{"formula": "Ge2HfTaZr2", "sg": "P4mm", "xc": "HSE06", "lowest optical phonon at the zone centre (negative if imaginary) [cm⁻¹]": 77.57}
{"formula": "Al2GaN4Sc", "sg": "Cm", "xc": "HSE06", "energy relative to the Pm order with 46% unlike pairs [meV/atom]": -3.430}
{"formula": "Ag3Ga2Ni3", "sg": "Pmmm", "case": "using the Ni3Cu3Ga2 cell parameters", "xc": "r2SCAN", "density of states within about 0.2 eV of the Fermi level [states/eV per atom]": 0.353, "shear modulus (Hill average) [GPa]": 98.69, "Young's modulus (Hill average) [GPa]": 270.0, "Poisson's ratio (Hill average)": 0.368, "longitudinal speed of sound in a polycrystal [km/s]": 6.395, "transverse speed of sound in a polycrystal [km/s]": 2.925}
{"formula": "Hf3Zr3PtPd", "sg": "R3", "xc": "HSE12s+SOC", "theoretical band gap [eV]": 0.0}